Computed values

MS1 predicts that the Fe2Co2Al7 (010) surface (C2/m, monoclinic) (t_film = 3.7 Å) has a density of states within about 0.2 eV of the Fermi level of 0.537 states/eV per atom, a spin polarisation near the Fermi level of -5.69 % and a largest spin moment on one atom of 2.067 μB. GW (G0W0 from r²SCAN) predicts that Mg4MoW3N8 (Imm2) has a computed band gap of 1.35 eV. MACE-MPA-0 (machine-learned potential) predicts that Zr2Zn3 (Cmcm, orthorhombic) has an energy of formation of -0.27 eV per atom. BLYP predicts that the (110) surface of Co3Pt2Al (P4/mmm) (7.6 Å film) has a density of states within about 0.2 eV of the Fermi level of 1.506 states/eV per atom, a spin polarisation near the Fermi level of -61.98 % and a largest spin moment on one atom of 2.036 μB. MS1 gives the (11-20) surface of SrAuP (P-6m2) (8.5 Å film) an ionization potential of 3.32 eV. r2SCAN meta-GGA predicts that the (010) surface of HgZn2Te3 (Imm2) (6.6 Å film) has a surface energy of 0.32 J/m². PET-OMat-S (machine-learned potential) gives Cs4Cu3NiAs4 (P1, triclinic) a transverse speed of sound in a polycrystal of 1.532 km/s and an elastic Debye temperature of 160.4 K. DFT (PBEsol) gives Ba-site K (KBa) in BaMn2Ge2 (I4/mmm, tetragonal) (1 in every 5 substituted) a substitution energy of 1.47 eV. HSE06 hybrid DFT predicts that Sc4CS3 (I4/mmm, tetragonal) has a density of states within about 0.2 eV of the Fermi level of 0.301 states/eV per atom. DFT-LDA gives Hf2TaS4Se2 (C2/m, monoclinic) (remark: doubtful: it includes the strain energy of another functional's geometry) an energy of formation of -1.43 eV per atom. HSE06 hybrid DFT predicts that the Cd2Zn2S3Se (11-20) surface (R3m, rhombohedral) (t_film = 10.0 Å) has a surface energy of 0.36 J/m². r2SCAN meta-GGA gives S-site Sb (SbS) (site 1 of 3) in ordered ZnS0.5Se0.5 (Pm, monoclinic) (1 in every 6 substituted) a lattice constant a of 6.762 Å, a lattice constant b of 3.959 Å, a lattice constant c of 9.765 Å, a mean distance from the doped site to its 4 nearest neighbours of 2.554 Å and a change in volume per atom of 3.280 %. r2SCAN meta-GGA predicts that the (100) surface of SrRuIrGa2 (I-4m2) (6.4 Å film) has a density of states within about 0.2 eV of the Fermi level of 0.706 states/eV per atom. r2SCAN meta-GGA gives SrYO (C2/m) a lattice constant a of 25.30 Å, a lattice constant b of 3.996 Å, a lattice constant c of 7.843 Å, a density of 3.227 g/cm³, a mean distance to the nearest neighbour of 2.812 Å and a β of the conventional cell of 91.81 °. vdW-DF2 predicts that the neutral Se self-interstitial (Se_i) in TaW3SSe7 (Pm, monoclinic) (relative to the pure elements, supercell of 24 atoms) (remark: doubtful: it includes the strain energy of another functional's geometry) has a defect formation energy of 4.51 eV. r2SCAN meta-GGA gives ZrTa4C5 (I4/mmm, tetragonal) a volume of 11.4 Å³ per atom.